First-principles data

MgS (space group Pmmn), bismuth-on-magnesium substitution (BiMg) (site 2 of 2), 1 out of 24
functional: DFT-HSE06
substitution energy: 3.90 eV

ZnBaO$_{2}$ (space group P3$_{1}$21)
functional: MACE-MPA-0 (machine-learned potential)
bulk modulus: 79 GPa

Ba3Mg2Zn (space group P4/mmm), (110) surface, 11.6 Å film
functional: r2SCAN+SOC
remark: doubtful: it includes the strain energy of another functional's geometry
surface energy: 0.44 J/m²

In$_{3}$AlCu$_{2}$Au$_{2}$Te$_{8}$ (space group C2)
functional: DFT-r2SCAN
volume: 31.0 Å³ per atom

Pt$_{2}$Hf$_{3}$Sc, (110) film, roughly 8 angstroms thick, using the ordered phase's crystallographic axes, outermost scandium atoms replaced by titanium
functional: DFT-HSE06
calculated band gap: 0.00 eV

CuMo(110) surface (space group P4/mmm), 9.1 Å thick
functional: MS1
work function: 4.21 eV

Ca2PbBr6 (space group P-31m), (10-11) surface, 9.0 Å film
functional: DFT-HSE06
mean distance to the nearest neighbour: 2.845 Å
distance between the film's outermost nuclei: 8.062 Å
shortest distance between two atoms: 2.772 Å

Cu$_{3}$Au$_{5}$ (space group Cmmm), cadmium-on-gold substitution (CdAu) (site 1 of 3), 1 out of 20
functional: DFT-PBEsol
density of states within about 0.4 eV of the Fermi level: 0.286 states/eV per atom

InSiS$_{3}$ (space group P-31m), sheet, 1-layer slab
functional: rev-vdW-DF2
calculated smallest direct gap: 2.081 eV

CrTl$_{2}$NaCl$_{6}$(10-10) surface (space group P-3m1), 6.0 Å thick
functional: CHGNet 0.3.0 (machine-learned potential)
surface energy: 0.04 J/m²

Mg4IrPtAl2 (space group P-6m2), Ag substituting for Pt, 1 in 4
functional: DFT-r2SCAN
lattice constant a: 4.352 Å
lattice constant c: 8.657 Å
mean distance from the doped site to its 11 nearest neighbours: 2.846 Å
change in volume per atom: 1.107 %

Al$_{4}$CuCo$_{3}$ (space group P4/mmm), neutral aluminum vacancy (VAl) (13-fold site), 32-atom cell, chemical potentials of the pure elements
functional: DFT-HSE06
remark: doubtful: it includes the strain energy of another functional's geometry
formation energy: 2.25 eV